First-principles data

Q: What does LDA give for the (11-20) surface plane of RbTlZn2Sb2 in P-3m1 (4.5 Å film)?
A: The electron affinity is 3.01 eV.

Q: What does PET-OMat-S (machine-learned potential) give for a Mo-for-Ta substitution (Mo_{Ta}) in Ti3Ta2C4 in C2/m (1 in 6)?
A: The ΔE_sub is 0.73 eV.

Task: estimate the BLYP result for a neutral Sb-on-Y antisite defect (Sb_{Y}) in K2YSbTe4 in P2/m (32-atom cell, from the pure elements) (remark: doubtful: it includes the strain energy of another functional's geometry).
Answer: formation enthalpy 3.97 eV

Task: estimate the PBEsol result for the (11-20) surface plane of CsLuTe2 in R-3m (4.4 Å film).
Answer: surface energy γ 0.29 J m⁻²

Task: estimate the PBEsol result for a N-for-O substitution (N_{O}) in NiTeO2 in R-3m (1 in 16) (remark: doubtful).
Answer: total spin moment ms of the cell 2.086 Bohr magnetons

Q: What does rMS-RPBEl give for LaPdGeN in P4/nmm?
A: The average DOS within approximately ±0.4 eV of the Fermi level is 0.369 states/eV per atom.

Task: estimate the PET-OMat-S (machine-learned potential) result for Zr8Sn3SiGe4 in Cm.
Answer: B0 110 GPa

Q: What does HSE06 give for the (100) surface of Au5Ag2Al in Pbam (11.2 Å film)?
A: The calculated E_gap is 0.00 eV.

Q: What does vdW-DF-C09 give for the (010) surface of MgPd3P in P21/m (5.9 Å film)?
A: The calculated E_gap is 0.00 eV.

Task: estimate the LDA result for Cu4C4N4Se3S in R3m (remark: doubtful: it includes the strain energy of another functional's geometry).
Answer: mixing enthalpy with respect to R3m CuCNS and R3m CuCNSe 1.274 meV atom⁻¹

Q: What does HSE06+D3 give for FeTaNbS6 in P1?
A: The atomic volume is 18.2 Å³/atom.

Task: estimate the r2SCAN result for a Ga-for-Mn substitution (Ga_{Mn}) in CaMn2Bi2 in P-3m1 (1 in 12).
Answer: lattice parameter along the a axis 4.640 Å, c-axis length 7.597 Å, ⟨dNN⟩ (dopant site, 7-fold coordination) 3.074 Å and relative change in volume per atom 0.488 %